## ZnO [P63/mmc]
GW (G0W0@LDA) results
computed minimum direct band gap: 2.214 eV
experiment: ZnO (P63mc): band gap 3.4 eV (0 K)